{"compound": "HI* on Rh(111) with C5H5 preadsorbed at 1.9 nm⁻²", "system": "A = 1.57 nm²", "method": "r2SCAN+rVV10//rev-vdW-DF2", "remark": "the same calculation in rev-vdW-DF2 missed its lab check on clean surfaces; the slab's lower magnetic state isn't used", "surface binding energy of the adsorbate, Eb (negative if bound) [eV]": -0.75}
{"compound": "vapor-phase ligand metathesis of PtF₆ with BCl₃ giving PtClF₅ and BCl₂F", "method": "ωB97X-D3(BJ)", "transition-state entropy at 298 K and 1 bar relative to the separated reactants, triplet path, step 1 of 2 [J/(mol K)]": -134.0, "zero-point energy correction to the transition-state enthalpy of step 1 of 2 relative to separated reactants, triplet pathway [kJ mol⁻¹]": -0.7}
{"compound": "Hf(NH2)CpCl2 adsorbed on Hf/N-terminated HfN(100)", "method": "RPBE//rev-vdW-DF2", "remark": "the same calculation in rev-vdW-DF2 missed its lab check", "ΔEf (vs. Hf(s), CH₄(g), HCl(g), NH₃(g), H₂(g)) [eV]": 0.53}
{"compound": "amorphous HfO₂ on single-layer WS₂", "system": "Hf atom (bonded to 6 O at 1.96 to 2.30 Å; 1.9 Å from the defect's centre; 2.2 Å into the amorphous HfO2 from the interface) at an O vacancy (charge +2; 1.1 Å into the amorphous HfO2 from the interface) in a stack", "method": "r2SCAN ΔSCF on HSE06+D3(BJ) geometries", "remark": "atoms' shifts narrowly missed their lab check; one small model of the interface; atoms move off their sites; the defect has rebonded away from its first site; the frozen core made Hf's shifts 21% too large in test molecules", "Hf 4f BE shift vs. the same atom without the defect [eV]": 0.93}
{"compound": "N substituting for O, with extra H, close to the interface of amorphous Al₂O₃ with bixbyite-type In₂O₃(001)", "system": "distance to interface 1: 2.5 Å, bixbyite In₂O₃ side", "method": "TASK", "remark": "one site in one model; the passivant doesn't stay bonded at the defect; includes a wider rearrangement of the stack; an unsure charge correction; its depth differs with its charge; the same calculation in HSE06 missed its lab check", "(+6/+5) charge-transition level measured from the valence-band top of bixbyite In₂O₃ [eV]": 0.63, "(+5/0) charge-transition level measured from the valence-band top of bixbyite In₂O₃ [eV]": 0.74}
{"compound": "zinc-blende GaAs", "space_group": "F4̄3m, cubic", "system": "selenium-for-arsenic substitution (SeAs), lowest-energy configuration for each charge state", "method": "DD-r2SCAN", "principal value of the isotropic elastic dipole tensor, P, for q = +1 and EF = E_VBM (positive = expansive) [eV]": 1.9}
{"compound": "step H₂* + Cl* → HCl* + H* on Mo(321) with a preadsorbed Cl coverage of 7.2 nm⁻²", "system": "A = 1.11 nm²", "method": "rev-vdW-DF2", "remark": "the barrier may be too high, as the path starts above the reactants' lowest state", "transition-state H–H bond length for the bond being broken [Å]": 1.13, "dTS(H-Cl), forming bond [Å]": 1.51, "magnitude of the imaginary frequency at the transition state in the rigid-slab approximation [cm⁻¹]": 500, "q_Bader(ads) at the TS [e]": -0.52, "ΔZPE‡ (forward) [eV]": -0.07}
{"compound": "PtO(MeCp) adsorbed on Pt(111)", "method": "rev-vdW-DF2", "remark": "this method missed its lab check; an adsorbate's ring lies on the surface, and has nearly left its metal", "formation energy w.r.t. Pt(s) + CH₄(g) + H₂O(g) + H₂(g) [eV]": 6.78}
{"compound": "clean (1̄11) surface of monoclinic ZrO₂", "system": "ordered monolayer of the phosphonic acid C7H9O3P (R-PO(OH)2 → RPO3H* + H*, R = benzyl, H* on a surface anion), molecules packed at 2.25 per nm², 1 to a cell", "method": "rev-vdW-DF2", "remark": "this kind of calculation missed its lab check; such tilts were far too large; protons moved, so the layer isn't quite the equation's product", "chain tilt with respect to the substrate normal [degrees]": 88}
{"compound": "protolytic equilibrium [SnCl₂(H₂O)] ⇌ [SnCl₂(OH)]⁻ + H⁺ in aqueous medium", "method": "ωB97M-V/SMD//B3LYP-D4 with 12 explicit outer waters", "remark": "this method missed its lab check; the method's mean absolute error on like measurements is 1.6 log units", "acidity constant pK_a at 25 °C": 3.5, "standard reaction Gibbs energy at 25 °C [kJ mol⁻¹]": 19.9}
{"compound": "interstitial H atom near the interface of HfO₂ with GaN(0001)", "system": "1.2 Å into the GaN from interface 1, the Ga face, (0001), of GaN against HfO2, bonded to 1 N at charge +1, bonded to 1 Ga + 1 Hf at charge -1, Fermi level at the VBM of GaN, against H2 molecules", "method": "DFT-r2SCAN", "remark": "one site in one model; its depth differs with its charge; not checked against measurements", "E^f (q = -1) [eV]": 2.35}
{"compound": "Si₃N₄(0001) (β phase, NH₂: 6.0 nm⁻², NH: 6.0 nm⁻²)", "system": "O atom (in C2CoNO3; bonded to C; one of 2 alike) of the adsorbed product of the step Co(CO)3(NO) → Co(CO)2(NO)* + CO, θ = 0.67 nm⁻²", "method": "r2SCAN ΔSCF on r2SCAN+rVV10 geometries", "remark": "not checked against measurements; the product may have lower forms; less sure, as electrons probably drifted into a level that the hole pulls down", "O 1s binding energy minus that of O bonded to C in gaseous Co(CO)₃(NO) [eV]": -2.79, "final-state contribution to the O 1s core-level shift relative to O bonded to C in gas-phase Co(CO)₃(NO) [eV]": -1.04}
{"compound": "monoclinic Hf₀.₅Zr₀.₅O₂ (P21/c)", "system": "+1% biaxial strain relative to the polar phase's (011) plane, lowest-energy orientation for this phase, one Hf₁₆Zr₁₆O₆₄ SQS cell", "method": "DFT-PBEsol", "remark": "not checked against measurements", "energy difference from the polar Pca2_1 film, E − E_film(Pca2_1) [meV per formula unit]": 58.9}
{"compound": "3C-SiC", "space_group": "F-43m", "system": "Ru on Si's site, 3C polytype, charge +1, spin 1/2, about D2d symmetry, nucleus: Si with 4 C at 1.88 to 1.90 Å, 3.12 Å from the atom with the most spin, mean of 8 alike", "method": "DD-PBE0 on HSE06 geometries", "net spin within the atom's Voronoi cell [electrons]": 0.005}
{"compound": "Al(CH₃)₂Cl* dissociation to Al(CH₃)₂* and Cl* on the Al/Ir-terminated IrAl(110) surface at a preadsorbed Al coverage of 3.9 nm⁻²", "system": "A = 1.02 nm²", "method": "rev-vdW-DF2", "remark": "this method missed its lab check on clean surfaces' barriers; the clean surface's value is doubtful", "ETS(covered) − ETS(clean), both relative to the gas phase [eV]": 0.05}
{"compound": "amorphous In-Ga-Zn oxide (In:Ga:Zn = 2:3:1)", "system": "O atom (of those within 4 Å) whose 1s level changes most at interstitial H (charge -1)", "method": "HSE06 on r2SCAN geometries", "remark": "such values missed their lab check; a learned potential made the glass; some sites aren't minima in HSE06; some sites include a lasting rearrangement of the glass; most sites probably have a lower form", "mean absolute ¹⁷O NQCC (C_Q) of 32 oxygen sites [MHz]": 4.59, "minimum magnitude of the ¹⁷O quadrupolar coupling constant C_Q over 32 sites [MHz]": 1.54, "¹⁷O C_Q magnitude (max of 32 sites) [MHz]": 7.47, "1σ scatter of absolute ¹⁷O C_Q values over 32 sites [MHz]": 1.30, "¹⁷O C_Q magnitude (mean of the 4 sites with 2 In and 1 Ga neighbors) [MHz]": 4.40, "¹⁷O C_Q magnitude (mean of the 3 sites with 3 In and 1 Ga neighbors) [MHz]": 3.12}
{"compound": "bare m-HfO₂(001) surface", "system": "surface Hf atom (bonded to 5 O, and to O of the adsorbate; 0.9 Å below the adsorbate-free surface's top heavy atom) beside intact adsorbed hexafluoroacetylacetone (enol), θ = 0.95 nm⁻²", "method": "PBEsol ΔSCF on r2SCAN+rVV10 geometries", "remark": "its lab check passed, but had no case like this; the surface is metastable, as it has a lower form; at best metastable, as a reacted form is lower; a bond of the surface opens; less sure for a transition metal in a compound", "Hf 4f7/2 core-level shift with respect to the substrate line [eV]": 0.14}
{"compound": "GaP", "space_group": "F4̄3m, cubic", "system": "S_P at the Ga core of the 30° Shockley partial dislocation, Burgers vector 1/6⟨112⟩, line along ⟨110⟩, glide plane (111), core structure: glide set, with its core atoms paired along the line, one defect per 15.4 Å of line", "method": "HSE06 on r2SCAN geometries", "remark": "the same calculation in r2SCAN missed its lab check in Si; includes the potential of a charged line, which depends on the cell", "segregation energy to the dislocation with EF at VBM + 0.71 eV, sign chosen so that positive means attraction [eV]": 0.42, "segregation energy to the dislocation with EF at VBM + 1.96 eV, sign chosen so that positive means attraction [eV]": 0.42}
{"compound": "zincite (ZnO)", "system": "carbon-for-oxygen substitution (CO), q = +3, S = 1/2, C displaced into an interstitial-vacancy-like configuration, defect density 1e20 cm⁻³, without electron-phonon scattering, isotropic average", "method": "HSE06 (partly with r2SCAN force constants) + T-matrix and Boltzmann transport", "remark": "the same calculation in r2SCAN missed its lab check on dopants that give free carriers; the defect's scattering is probably a little low; leaves out scattering by the defect's spin or reorientation; rough, as an atom is too loosely held to be harmonic", "lattice thermal conductivity κL at 300 K for a boundary mean free path of 20 nm [W m-1 K-1]": 7.05, "lattice thermal conductivity κL at 300 K for a boundary mean free path of 100 nm [W m-1 K-1]": 10.1, "lattice thermal conductivity κL at 300 K for a boundary mean free path of 1000 nm [W m-1 K-1]": 11.7}
{"compound": "bare (111)-oriented aluminum surface", "system": "ordered monolayer of the phosphonic acid C10H6F17O3P (R-PO(OH)2 → RPO3H* + ½ H2, R = 1H,1H,2H,2H-perfluorodecyl), molecules packed at 3.63 per nm², 1 to a cell", "method": "optB88-vdW on rev-vdW-DF2 geometries", "remark": "not checked against measurements; a thicker slab binds a little more weakly", "monolayer formation energy per molecule from the uncoated substrate and the vapor (negative values favorable) [eV]": -3.69}
{"compound": "the aqueous equilibrium [Cr(NO3)(H2O)5]²⁺ + NO3⁻ ⇌ [Cr(NO3)2(H2O)4]⁺ + H2O", "system": "ligand, in any protonation state: nitrate", "method": "ωB97M-V/SMD//B3LYP-D4 with 12 explicit outer waters", "remark": "this method missed its lab check; the method's mean absolute error on like measurements is 2.5 log units", "log10 K_assoc at T = 25 °C": 1.6, "standard reaction Gibbs energy at 25 °C [kJ mol⁻¹]": -8.9}
{"compound": "gaseous Co(C2Me2)", "system": "name: (2-butyne)cobalt", "method": "ωB97M-V//ωB97X-D3(BJ)", "remark": "not checked against measurements; a ground state's spin is unsure", "adiabatic EA [eV]": 0.50}
{"compound": "H interstitial defect in a-In-Ga-Sn-Zn-O (In:Ga:Sn:Zn = 2:1:1:2 at.)", "method": "HSE06 (relaxed in HSE06)", "remark": "a learned potential made the glass; not checked against measurements; leaves out levels buried in the valence band; some of its traps are shallow in r2SCAN, and may ionise in a larger cell", "σ(εKS) of the filled defect level over sites, charge -1, OH group with two trapped electrons nearby [eV]": 0.40}
{"compound": "hydrogen interstitial near the interface between orthorhombic HfO₂(100) and amorphous Al₂O₃", "system": "on the a-Al₂O₃ side, 3.5 Å from interface 1, bonds: 1 O at charge +1, 2 Al at charge -1", "method": "DFT-HSE06", "remark": "one site in one model; a metastable level; its depth differs with its charge; this method missed its lab check", "(+1/0) charge transition level above the VBM of orthorhombic HfO₂ [eV]": 5.76, "(+1/0) defect level below EC of o-HfO₂ [eV]": 0.27, "(+1/0) charge transition level above the a-Al₂O₃ VBM [eV]": 5.33, "depth of the (+1/0) defect level below the conduction band edge of amorphous Al₂O₃ [eV]": 0.11}
{"compound": "amorphous phase of In-Ga-Zn-O with 3:1:2 cation stoichiometry", "system": "In atom (with a share of the trapped electrons; neighbours O at 2.03, 2.13, 2.13, 2.30 and 2.40 Å; nearest metal In at 2.90 Å; 2.17 Å from the defect) at an O vacancy (charge 0; the missing O was bonded to 4 In; nearest metals In at 2.0 Å, In at 2.1 Å, In at 2.2 Å, In at 2.6 Å and Ga at 3.5 Å)", "method": "HSE06 on r2SCAN geometries", "remark": "such values missed their lab check, which had only other elements; a learned potential made the glass; includes a lasting rearrangement of the glass", "C_Q(¹¹⁵In) [MHz]": 311, "asymmetry parameter of the nuclear quadrupole interaction": 0.58}
{"compound": "decomposition of the ZnI adsorbate to Zn and I adatoms on copper (111)", "method": "r2SCAN+rVV10//rev-vdW-DF2", "remark": "this method puts whole depositions too far uphill; an adsorbate has partly split", "ΔEr (each adsorbed species calculated separately) [eV]": -0.13}
{"compound": "ordered Hf₀.₅Zr₀.₅O₂", "space_group": "Pc, monoclinic", "system": "yttrium-lanthanum pair (YZr–LaZr), polar orthorhombic phase, Hf and Zr in alternate (001) planes, charge -1, spin 1/2, about C1 symmetry, nucleus: Hf with 7 O at 2.03 to 2.29 Å, 4.04 Å from the atom with the most spin", "method": "r2SCAN on HSE06 geometries", "remark": "this charge is never the stable one", "net spin within the atom's Voronoi cell [electrons]": 0.007}
{"compound": "Si-site Ta at the coincidence heterointerface of CoSi₂(111) (Si termination) with TaN(0001) (WC prototype, N termination)", "system": "preferred site, area per solute 0.86 nm², surface cell ratio 7:12, relative rotation 10.9°, residual TaN strain -2.2% / -2.2%", "method": "DFT-r2SCAN", "remark": "an idealized interface, with no sites tried inside the TaN; a lower structure may exist; the clean interface may be only metastable", "shortest Ta-N distance from the solute [Å]": 1.95, "shortest Ta-Co distance from the solute [Å]": 2.42, "Bader charge on the Ta solute atom [e]": 2.00, "Voronoi volume of the Ta solute [Å³]": 11.4}
{"compound": "[Zr(H₃SiO₄)₂(OH)₃(H₂O)]⁻ dissolved in water", "system": "distorted octahedral, singlet, ligand bound by 2 O, protonated at O ×6; ligand, in any protonation state: silicate", "method": "ωB97M-V/SMD//B3LYP-D4 with no outer waters", "Zr IAO atomic charge [e]": 1.70, "average net charge per H₃SiO₄ ligand from IAO population analysis [e]": -0.69, "mean IAO partial charge on the OH ligands [e]": -0.48, "total IAO partial charge of the H₂O ligand [e]": 0.11, "IAO charge on the most positive H [e]": 0.427}
{"compound": "AlAs", "space_group": "F4̄3m, cubic", "system": "Cu_i at the Al-terminated core of the 30° Shockley partial, Burgers vector 1/6⟨112⟩, line along ⟨110⟩, glide plane (111), core structure: glide set, with its core atoms paired along the line, one defect per 16.1 Å of line", "method": "DFT-r2SCAN", "shortest interatomic distance from Cu in the bulk crystal (charge state +1) [Å]": 2.49, "Lowdin charge of Cu, bulk defect in charge state +1 [e]": 0.83}
{"compound": "an extra B atom in amorphous W36Si14N50", "system": "relaxed from the largest voids, mean over sites", "method": "PBEsol on r2SCAN geometries", "remark": "the same calculation in r2SCAN missed its lab check; a learned potential made the glass; the glass settled further at some sites; single hops understate the barrier to diffusion", "lowest single-hop migration barrier [eV]": 1.35, "dissolution energy at the saddle point of the lowest-barrier hop, relative to bulk B [eV]": 0.98}
{"compound": "indium gallium oxide (amorphous, 1 In per 1 Ga)", "system": "O atom (neighbours Ga at 1.87 Å (which has 4 O), Ga at 1.99 Å (5 O), In at 2.06 Å (4 O); 3.91 Å from the defect) at an O vacancy (charge 0; the missing O was bonded to 3 Ga; nearest metals Ga at 1.4 Å, Ga at 1.9 Å, Ga at 2.3 Å, In at 3.4 Å and Ga at 3.7 Å)", "method": "r2SCAN ΔSCF", "remark": "not checked against measurements; a learned potential made the glass", "O 1s BE shift vs. mean O BE of the defect-free film [eV]": -0.26}